DFT results

C38H52N2S2 (space group P-1) by HISS -> calculated band-gap energy 2.8 eV
Ag2CdZrSSe3 (space group Amm2) by MACE-MPA-0 (machine-learned potential) -> bulk modulus K 27 GPa
K2LiGaF6 (space group Fm-3m), at 10 GPa by hybrid DFT (HSE06) -> cell volume per atom 11 Å^3/atom
zirconium silicon telluride, 2D sheet, +3% uniaxial strain along a shortest lattice vector by CHGNet 0.3.0 (machine-learned potential) (remark: without LO-TO splitting) -> maximum zone-center phonon frequency (no LO-TO splitting) 288 cm⁻¹
C12F8N4S2 (space group C2/m) by r2SCAN+D3(BJ) -> min. F–1NN distance 1.302 angstrom, d_max from F to its first coordination shell 1.322 angstrom
Ba2HfTaO6 (space group P4/mmm), +2% biaxial strain in the (110) plane by DFT-PBEsol -> N(E) within ~0.2 eV of E_F 0.237 states/eV per atom, strain energy per atom 12.72 meV per atom, ⟨σ_∥⟩ (tension positive) 7.253 GPa
indium monotelluride (space group Fm-3m), -1% uniaxial strain along [110] by r2SCAN+D3(BJ) -> N(E) within ~0.2 eV of E_F 0.456 states/eV per atom, mean carrier speed at the Fermi energy 9.925 10⁵ m/s, strain energy per atom 0.585 meV per atom, stress along the uniaxial loading direction (positive for tension) -0.512 GPa
Mg2Zn2SeTe3 (space group P3m1) by hybrid DFT (HSE06) -> calculated band-gap energy 2.4 eV
Pt2PbGa2 (space group P63/mmc) by PBEsol+SOC -> N(E) within ~0.2 eV of E_F 0.369 states/eV per atom
NbPdTe4 (space group Cm) by rev-vdW-DF2 -> cell volume per atom 26 Å^3/atom
Hf4TiV (space group Amm2) by DFT-PBEsol -> N(E) within ~0.2 eV of E_F 1.503 states/eV per atom, spin polarization near E_F -19.89 %, highest spin magnetic moment among all atomic sites 1.370 μ_B
Mn3Pb3Se5Te (space group P3m1) by MS0 -> highest spin magnetic moment among all atomic sites 4.523 μ_B
Rh5Co (space group P2/m), spins parallel by MS-B86bl -> magnetization M 0.4 μ_B/atom
xenon (space group P63/mmc) by PBEsol+D3 -> cell volume per atom 54 Å^3/atom
rubidium dibromoiodide (space group R-3m), +2.4% uniaxial strain along [0001] by DFT (r2SCAN) -> hole eff. mass (directional harmonic avg.) 2.151 m_e, strain energy per atom 0.787 meV per atom, stress along the uniaxial loading direction (positive for tension) 0.191 GPa
CsSrCO3F (space group P-6m2), -1% biaxial strain in the (11-20) plane by DFT-PBEsol -> strain energy per atom 1.533 meV per atom, ⟨σ_∥⟩ (tension positive) -0.973 GPa